Simulation summary

Q: What does DFT-r2SCAN give for the 3C-AlN(110) surface (15.6 Å thick)?
A: The ionization potential is 5.8 eV.
Experimentally, AlN (P63mc) has an ionisation energy of 9.5 eV (air-exposed epitaxial film, unchanged after sputter and anneal, synchrotron ARUPS).

Task: estimate the DFT-PBEsol result for the tetragonal HfO2(100) surface (7.1 Å thick).
Answer: ionization potential 5.8 eV

Task: estimate the DFT-r2SCAN result for the (001) surface of WRuO4 (space group P-421m) (17.0 Å film).
Answer: ionization potential 5.7 eV

Q: What does DFT-PBEsol give for the cubic V4GaS8(001) surface (4.8 Å thick)?
A: The ionization potential is 5.2 eV.

Q: What does PBEsol+D3(BJ) give for the (111) surface of antifluorite Mg2Ge (space group Fm-3m) (14.8 Å film)?
A: The ionization potential is 2.9 eV.

Q: What does DFT-HSE06 give for a sheet of MoTe2?
A: The ionization potential is 5.2 eV.

Q: What does DFT (LDA) give for a 2D form of orthorhombic In2O2ClBr (space group Pmm2, No. 25) (1 ML) (remark: doubtful)?
A: The ionization potential is 7.3 eV.

Task: estimate the HSE06@PBE result for a 2D form of monoclinic PbSnO2 (space group P2_1/m, No. 11) (N = 2 layers).
Answer: ionization potential 4.7 eV

Q: What does DFT-PBEsol give for the monoclinic Bi4S3Te3(010) surface (space group Cm, No. 8) (6.3 Å thick) (remark: doubtful: the cell's symmetry or starting geometry may have kept it from a lower structure)?
A: The ionization potential is 5.0 eV.

Task: estimate the MS2 result for the B1 CaSe(110) surface (10.4 Å thick).
Answer: ionization potential 4.4 eV

Task: estimate the DFT (LDA) result for a 2D form of monoclinic BiSb3Te6 (space group Cm, No. 8) (N = 2 layers).
Answer: ionization potential 5.0 eV

Task: estimate the DFT (LDA) result for the (11-20) surface of Li2NbBiO6 (space group R-3) (5.2 Å film).
Answer: ionization potential 7.0 eV

Q: What does DFT (LDA) give for the trigonal GaAlN2(11-20) surface (space group P3m1, No. 156) (7.9 Å thick)?
A: The ionization potential is 6.0 eV.

Q: What does DFT-PBE give for the diamond-cubic Ge(001) surface (4.3 Å film with H-terminated surfaces)?
A: The ionization potential is 5.5 eV.

Task: estimate the r2SCAN+D3(BJ) result for the orthorhombic SrBiO2I(100) surface (space group Cmcm, No. 63) (11.7 Å thick).
Answer: ionization potential 6.2 eV

Q: What does DFT-PBEsol give for the monoclinic AlIn5As6(010) surface (space group Cm, No. 8) (12.8 Å thick)?
A: The ionization potential is 4.9 eV.